Computed values

1. EuAl3Ga in I4mm: PET-OMat-S (machine-learned potential) bulk modulus B 61 GPa
2. ordered Zr0.5Ti0.5S2 in P-3m1, neutral S self-interstitial (S(i)), 24-atom simulation cell: PBE+D3(BJ) maximum host-atom displacement Δr_max 0.388 Å
3. scheelite HfGeO4, Al substituting for Ge (Al(Ge)), 1-in-4 replacement: PBE cell parameter a 4.894 Å, cell parameter along the c axis 10.55 Å, mean distance between the dopant and its 4 nearest neighbours 1.813 Å, change in cell volume per atom -0.224 %
4. ordered AlP0.5As0.5 in P3m1, (11-20) face, t_film = 5.9 Å: r2SCAN computed energy band gap 1.40 eV
5. Li2BiAsO6 in R3: MACE-MPA-0 (machine-learned potential) Voigt–Reuss–Hill shear modulus 24.20 GPa, Young's modulus E in the Hill approximation 64.58 GPa, ω_max(Γ) of the simulation cell 593.8 cm^-1, Poisson's ratio (Voigt–Reuss–Hill average) 0.334
6. TiPt2S2Se4 in P3m1, neutral Ti-site vacancy (V(Ti)), 36-atom simulation cell: PBE+D3(BJ) average outward relaxation of the first-neighbor shell around the defect 0.043 Å, maximum host-atom displacement Δr_max 0.216 Å
7. ordered Si0.875Ge0.125 in P-43m: GFN1-xTB (tight binding) Voigt–Reuss–Hill shear modulus 44.85 GPa, Young's modulus E in the Hill approximation 113.8 GPa, enthalpy of mixing ΔH_mix with respect to pure Fd-3m germanium and Fd-3m silicon -53.80 meV/atom, Poisson's ratio (Voigt–Reuss–Hill average) 0.269, hardness (Vickers, empirical estimate) 6.772 GPa, longitudinal sound speed in the polycrystalline material 7.520 km s⁻¹
8. ordered Zr0.25Hf0.75O2 in Pmmm: PBEsol0 computed maximum bandgap in the neighbourhood of the Fermi energy 6.006 eV, computed E_gap (HOMO-LUMO) 6.006 eV